Calculated properties

## baddeleyite-type hafnium oxide, point defect Mo_Hf, charge -3, spin 1/2, about C1 symmetry, nucleus: Hf with 7 O at 2.04 to 2.26 Å, 3.82 Å from the atom with the most spin
HSE06 results
remark: hardly checked against measurements for such a metal; this charge is never the stable one; the isotropic part lacks core polarization
smallest-magnitude principal value of the ¹⁷⁷Hf hyperfine tensor: 7.80 MHz
¹⁷⁷Hf HFC principal value A_ii (second largest in magnitude): 7.97 MHz
largest-magnitude principal value of the ¹⁷⁷Hf hyperfine tensor: 9.17 MHz

## I atom loss from gaseous CFI2 to form CFI
ωB97M-V//ωB97X-D3(BJ) results
remark: not checked against measurements
bond dissociation energy (BDE) at 0 K: 1.33 eV

## clean monoclinic WO3(001), ordered monolayer of the thiol C6H5F9S (R-SH → RS* + H*, R = 1H,1H,2H,2H-perfluorohexyl, H* on a surface anion)
r2SCAN+rVV10 on rev-vdW-DF2 geometries results
remark: this kind of calculation missed its lab check; at one density or more, protons moved, so the layer isn't quite the equation's product
preferred areal density based on per-molecule energy (1.84 versus 3.69): 3.69 molecules/nm²

## silicon, F_i-As_Si associate, global-minimum configuration found for each charge state
DD-r2SCAN results
defect relaxation volume for q = 0: 9.8 Å^3
slope of the defect formation energy versus biaxial strain in the (001) plane (tensile positive) for charge state 0: -76 meV/%
minimum ∂E_form/∂ε over orientations, uniaxial tension along [110] with lateral relaxation, charge state 0: -38 meV/%
strain derivative of the defect formation energy for uniaxial stress along [110] (tensile strain positive), charge state 0, maximum over defect orientations: -34 meV/%

## gas-phase reaction PbMe4 → PbMe3 + Me
CCSD(T)//PBE0-D3(BJ) results
enthalpy of bond dissociation at 298 K: 240.0 kJ mol⁻¹

## gas-phase dissociative electron attachment e⁻ + SiMe3(CH2Ph) → SiMe2(CH2Ph)⁻ + CH3
ωB97M-V//ωB97X-D3(BJ) results
remark: not checked against measurements
thermochemical reaction threshold ΔE(0 K): 2.82 eV

## the Si vacancy on Si-terminated A15 Mo3Si(210), ideal cut, lowest-energy termination
RPBE results
remark: not checked against measurements; this ideal face wouldn't be stable in equilibrium
E_f^eff at 300 °C (relative to stoichiometric bulk): 1.83 eV

## Be in place of Al at the 180° domain wall on (21-30) in wurtzite AlN, an IDB* with a kink every 2½ cells, whose step moves those kinks, charge -1, one defect per 82 Å² of wall
r2SCAN on r2SCAN+rVV10 geometries results
remark: not checked against measurements; uncorrected for its images' field, which can attract the wall
ΔE‡ of the domain-wall step through the defect, easier direction: 0.909 eV
energy barrier for the DW to step through the point defect, hard direction of motion: 0.910 eV
highest overall energy barrier for domain-wall motion past the defect in the easier direction: 1.184 eV
largest overall uphill energy for the domain wall to get past the defect, harder of the two directions: 1.208 eV

## a-InZnO (In:Zn = 1:5), O atom (neighbours Zn at 1.92 Å (which has 4 O), Zn at 1.98 Å (4 O), Zn at 2.01 Å (4 O), In at 2.25 Å (5 O)), pristine structure from quench run 1
LAK ΔSCF on r2SCAN geometries results
remark: not checked against measurements; a learned potential made the glass
O 1s chemical shift in binding energy, referenced to the average of all O sites in the defect-free film: 0.02 eV

## gallium nitride, point defect Ni_i, charge +2, spin 1, about C3v symmetry, nucleus: N with 4 Ga at 2.01 to 2.06 Å and 1 Ni at 2.08 Å, 2.08 Å from the atom with the most spin, mean of 3 alike
DD-PBE0 on HSE06 geometries results
isotropic ¹⁴N hfcc: 9.04 MHz
¹⁴N dipolar HFCC A_dip (A∥ = A_iso + 2A_dip): 2.07 MHz
¹⁴N NQCC: 0.86 MHz
Voronoi spin population of the atom: 0.063 electrons

## SiO2(101) (α-cristobalite, single SiOH: 4.9 nm⁻²), In atom (in C6H19HfInN3O2; bonded to 2 O and N, and to 2 O of the surface) of the adsorbed product of the step In-O-H* + Hf(NMe2)4 → In-O-Hf(NMe2)3* + HNMe2 (earlier: InMe3 binds at O-H and loses Me as CH4, then H2O replaces the grafted group's Me with OH, releasing CH4 (twice)), surface coverage 0.61 nm⁻²
HSE06 ΔSCF on r2SCAN+rVV10 geometries results
remark: its lab check passed, but had no case like this; its calibration, in a metal, may not carry over; the product may have lower forms
In 3d5/2 binding energy (referenced to the vacuum level of the adsorbate-free surface, calibrated to one measured line): 450.98 eV

## the aqueous cleavage of the Si-O bond of Si(OH)2(O⁻)-OSiH3 (a cluster model of SiO2 in an alkali) by water (helped by H3PO4), 3 further explicit waters, etchant at 1 mol/L, associative path
LC-ωPBE-D3(BJ)/SMD//B3LYP-D4 results
remark: this method missed its lab check
Gibbs free energy of activation ΔG‡ at 25 °C for the greatest climb from the reactants or any previously reached minimum: 57.9 kJ mol⁻¹
base-10 logarithm of the per-bond Eyring rate in s⁻¹ at 25 °C and an etchant concentration of 1 mol L⁻¹: 2.6

## ordered Hf0.5Zr0.5O2 (P2_1, No. 4), point defect In_Zr, ordered alloy
DD-RSH-CAM results
remark: this method missed its lab check
(+1/−1) level relative to the valence band maximum: 1.60 eV
(+1/−1) level's depth below the conduction band minimum: 5.15 eV

## Ir/Ti(0001) (single adatom)
transition-state theory on PBEsol results
remark: the same calculation in r2SCAN+rVV10 missed its lab check on barriers; the program warned about an electronic state
per-path rate constant for hopping in the lowest-barrier direction at 25 °C: 5.6e+06 s⁻¹
per-path rate constant for hopping in the lowest-barrier direction at 100 °C: 7.3e+07 s⁻¹
per-path rate constant for hopping in the lowest-barrier direction at 250 °C: 1.4e+09 s⁻¹
per-path rate constant for hopping in the lowest-barrier direction at 400 °C: 7.1e+09 s⁻¹

## clean Cu(111), tricarbonyl(trimethylenemethane)ruthenium adsorbed on a full inhibitor layer of CF3COOH (bound by CF3COOH → C2O2F3* + ½ H2; 6.1 per nm²), less one molecule per cell,, 1.48 nm² supercell, gas pressure 10 Pa
transition-state theory on rev-vdW-DF2//r2SCAN+rVV10 results
remark: not checked against measurements; with estimated vibrations
log10 of the equilibrium fractional coverage by the intact molecule at 250 °C, ignoring reactions: -9.4

## otherwise H-covered diamond(001)-2×1, reaction CH3* → CH2* + H* (decomposition of an adsorbed fragment; the group's H moves to a surface C atom that is bonded to its site) at the two atoms of one dimer (C-CH3 and bare C), in-plane supercell area 1.01 nm²
transition-state theory on RPBE//r2SCAN+rVV10 results
remark: r2SCAN+rVV10 missed its lab check on barriers
common logarithm of the reaction rate constant over the barrier (s⁻¹) at T = 700 °C: 5.6
common logarithm of the reaction rate constant over the barrier (s⁻¹) at T = 900 °C: 6.8
common logarithm of the reaction rate constant over the barrier (s⁻¹) at T = 1100 °C: 7.7

## F on O's site in amorphous In-Zn oxide (In:Zn = 2:1), at an O site originally bonded to Zn at 1.89 Å, Zn at 1.98 Å, In at 2.15 Å, In at 2.18 Å, Fermi level at the conduction band minimum, against ½F2 and ½O2
HSE06 results
remark: a learned potential made the glass; not checked against measurements; one site in one model
energy required to form the defect in charge state +1: -1.10 eV
energy required to form the defect in charge state -1: 1.21 eV

## bare Ru(0001), reaction Ru(PhEt)(Et-chd) → Ru(PhEt)* + Et-chd* (Ru(PhEt)(Et-chd) = (1-ethyl-1,4-cyclohexadiene)(ethylbenzene)ruthenium) at a full inhibitor layer of acetic acid (bound by AcOH → C2H3O2* + ½ H2; 7.6 per nm²), 1.57 nm² cell, gas at 10 Pa
transition-state theory on rev-vdW-DF2//r2SCAN+rVV10 results
remark: not checked against measurements; a structure isn't fully relaxed; a surface atom is drawn up, over an unknown barrier; from a constrained structure, not a true saddle; its electronic state is in doubt; with estimated vibrations
log10(k/s⁻¹) from the adsorbed state at 250 °C: -46.5

## Bi2 Pt3 S2 (I2_13, No. 199), r2SCAN lattice parameters and atomic positions
r2SCAN + Boltzmann transport with a constant relaxation time results
remark: this method missed its lab check on Hall coefficients for a constant mean free path
initial slope dρ_H/dB of the ordinary Hall resistivity at 295 K (negative if electron-like): 11.2 ×10⁻¹⁰ m³/C

## Sr-doped tetragonal (P42/nmc) Hf0.5Zr0.5O2 with Sr on 3.12% of cation sites and compensating vacancies on 1.56% of O sites, in-plane lattice fixed to the polar phase's (111) plane at +1% biaxial strain, most stable orientation of this phase, one Zr16Hf15SrO63 special quasirandom structure
r2SCAN+rVV10 results
remark: the tetragonal cell is distorted, and is tetragonal only on average
Bader charge of Sr (average): 1.60 e
Bader charge of Hf (average): 2.73 e
Bader charge of Zr (average): 2.69 e
Bader charge of O (average): -1.36 e

## gas-phase dissociation SnCl3(dmae)⁻ → SnCl2(dmae) + Cl⁻, dmae: 2-dimethylaminoethoxo
ωB97M-V//ωB97X-D3(BJ) results
remark: not checked against measurements
fragmentation energy at 0 K: 1.81 eV

## the gas-phase dissociative ionization e⁻ + ZnEt(CF3) → ZnEt⁺ + CF3 + 2 e⁻
B2GP-PLYP-D3(BJ)//ωB97X-D3(BJ) results
remark: not checked against measurements
thermochemical reaction threshold ΔE(0 K): 10.02 eV

## gaseous FeI2(CO)4, name: tetracarbonyldiiodoiron
binary-encounter-Bethe (BEB) theory on Hartree-Fock orbitals with an ωB97M-V threshold results
remark: not checked against measurements; Hartree-Fock's electronic state may differ from DFT's
σ_ion (total, electron impact, 10 eV): 0.774 Å²
σ_ion (total, electron impact, 12 eV): 2.81 Å²
σ_ion (total, electron impact, 15 eV): 5.81 Å²
σ_ion (total, electron impact, 20 eV): 9.65 Å²
σ_ion (total, electron impact, 30 eV): 16.0 Å²
σ_ion (total, electron impact, 50 eV): 21.2 Å²

## a-Al2O3 slab with 7.2 surface OH per nm², HfCl4 adsorbed on a full inhibitor layer of bis(dimethylamino)dimethylsilane (bound by SiMe2(NMe2)2 + H* → SiC4H12N* + C2H7N; 1.8 per nm²), less one molecule per cell,, in-plane cell area 1.11 nm²
transition-state theory on ωB97M-V//r2SCAN+rVV10 results
remark: not checked against measurements; one patch of a glass that a learned potential made; the slab has a lower form; with estimated vibrations
molecular desorption activation energy from the local Arrhenius slope at 250 °C: 2.82 eV
150 °C rate constant for desorption as the intact molecule, as log10(k/s⁻¹): -16.6
250 °C rate constant for desorption as the intact molecule, as log10(k/s⁻¹): -10.1
350 °C rate constant for desorption as the intact molecule, as log10(k/s⁻¹): -5.8

## wurtzite AlN co-doped with Mg (4.17% of cation sites) and V (2.08% of cation sites), no applied stress, one SQS realization with cell contents Al45Mg2VN48, uniformly poled (one domain)
r2SCAN results
remark: not checked against measurements
second-order elastic constant C11: 390 GPa
second-order elastic constant C12: 136 GPa
second-order elastic constant C13: 107 GPa
second-order elastic constant C33: 359 GPa
second-order elastic constant C44: 118 GPa

## ionization of [Ge(H2O)4]²⁺ in water to H⁺ and the conjugate base [Ge(OH)(H2O)3]⁺
PBE0-D3(BJ)/SMD//B3LYP-D4 with no outer waters and a literature proton hydration energy results
remark: the same calculation in ωB97M-V/SMD missed its lab check; the method's mean absolute error on like measurements is 4.1 log units
acid dissociation constant (pKa) at 25 °C: -7.3

## the gas-phase ion-pair formation e⁻ + C3F3 → CFCCF⁺ + F⁻ + e⁻, parent molecule: trifluoropropargyl radical
r2SCAN-D4//ωB97X-D3(BJ) results
remark: not checked against measurements
thermochemical reaction threshold ΔE(0 K): 10.29 eV

## SiCO glass without hydrogen (carbon content 9 at.%, represented by Si42C10O64), one Cl2 molecule, passing through a ring of 9 Si and 9 O at one periodic cell's bottleneck, centred 2.43 Å from the nearest atom of the undisturbed structure, closest contact 2.63 Å between Cl of the gas and O of the glass
transition-state theory on r2SCAN+rVV10 results
remark: not checked against measurements; the glass is a bond-switching model; may hold only below about 10^2 Pa; for the intact gas, which may also react with the glass; uncertain by an order of magnitude or more; a real film may be far more permeable
log10(P in mol/m/s/Pa) for the given cell, dilute-gas regime, 25 °C: -28.0

## gas-phase reaction AlMeCl2(PMe3) → AlMeCl2 + PMe3
PBE0-D3(BJ) results
Al-P bond length to the leaving ligand in the reactant: 2.432 angstrom
sum of Wiberg-Mayer bond orders to the leaving ligand: 0.60
relaxed bond stiffness (inverse compliance) of the bond being cleaved: 104 N/m
Bader charge of the leaving ligand in the reactant: 0.07 e
electronic bond dissociation energy without fragment relaxation: 189 kJ mol⁻¹

## Ce-doped antipolar orthorhombic Pbca Hf0.5Zr0.5O2 with 6.25% of the cation sites occupied by Ce, in-plane lattice fixed to the polar phase's (001) plane at +1% biaxial strain, most stable orientation of this phase, one Hf15Zr15Ce2O64 special quasirandom structure
HSE06 on r2SCAN+rVV10 geometries results
remark: not checked against measurements
calculated band gap E_g (counting any defect levels): 4.1 eV

## CH3C(O)CHC(CH2)O* + O* → CH2C(O)CHC(CH2)O* + OH* step on the (111) surface of Rh
harmonic transition-state theory on RPBE//rev-vdW-DF2 results
remark: the barrier may be too low, as DFT didn't follow the whole path
log10 of the site-normalized forward rate constant in s⁻¹ at unit coverages, 200 °C: 2.4
log10 of the site-normalized forward rate constant in s⁻¹ at unit coverages, 300 °C: 4.0
log10 of the site-normalized forward rate constant in s⁻¹ at unit coverages, 400 °C: 5.2
log10 of the backward rate constant in site⁻¹ s⁻¹ at 300 °C and unit coverages: 6.2

## hydrogen interstitial (H_i) in low-density amorphous InGaZnO4, density 5.24 g/cc, mean over samples
HSE06 results
remark: a learned potential made the glass; the activation energy is too high, to judge by measurements
long-range migration barrier from the lowest-energy site, charge state +1: 1.34 eV